Computed values

[DFT-r2SCAN] low-density non-crystalline InGaZnO4 (mass density 4.75 g/cm³), Zn atom (bonded to 4 O; 3.16 Å from the defect) at an O vacancy holding one H (charge +1; as H on metal; the missing O was bonded to 2 Ga and 1 Zn; nearest metals Zn at 2.0 Å, Ga at 2.5 Å, Ga at 3.3 Å, In at 3.6 Å and In at 3.7 Å) (remark: such values missed their lab check; a learned potential made the glass; includes a lasting rearrangement of the glass; the sign means little, as η is near 1): electric quadrupole interaction constant C_Q(⁶⁷Zn) = -15.5 MHz, quadrupolar asymmetry parameter ηQ = 0.93